Simulation summary

PBEsol on rescaled r²SCAN geometries gives the Mn_Cu–Ti_Cu defect pair in copper (Cu) (Fm3̄m) (periodic simulation cell of 108 sites) (remark: not checked against measurements; only an order of magnitude, with no vibrational entropy) a log₁₀ K_pair at 100 °C (dilute-limit equilibrium ratio of pair concentration to the product of isolated-solute concentrations, all per host atom) of 2.0 and a log₁₀ K_pair at 400 °C (dilute-limit equilibrium ratio of pair concentration to the product of isolated-solute concentrations, all per host atom) of 1.8.
r2SCAN gives a pair of carbon atoms substituting for nickel in off-center positions in nickel monosilicide (NiSi) (Pnma) (MnP prototype, 96 atoms in the defect-free supercell) (remark: not checked against measurements; may include binding to the vacancy beside C; the two sharing one site, which wasn't tried, may be lower; the interaction reaches far, so further shells and periodic images may matter; only an order of magnitude, with no vibrational entropy) a log₁₀ K_pair at 100 °C (dilute-limit equilibrium ratio of pair concentration to the product of isolated-solute concentrations, all per host atom) of 17.4 and a log₁₀ K_pair at 400 °C (dilute-limit equilibrium ratio of pair concentration to the product of isolated-solute concentrations, all per host atom) of 9.8.
r2SCAN gives the interstitial-substitutional C-F pair, with F replacing Ir and displaced from the ideal lattice site, in iridium (Ir) (Fm3̄m) (periodic simulation cell of 108 sites) (remark: not checked against measurements; may include binding to the vacancy beside F; the interaction reaches far, so further shells and periodic images may matter; only an order of magnitude, with no vibrational entropy) a log₁₀ K_pair at 100 °C (dilute-limit equilibrium ratio of pair concentration to the product of isolated-solute concentrations, all per host atom) of 19.6 and a log₁₀ K_pair at 400 °C (dilute-limit equilibrium ratio of pair concentration to the product of isolated-solute concentrations, all per host atom) of 10.8.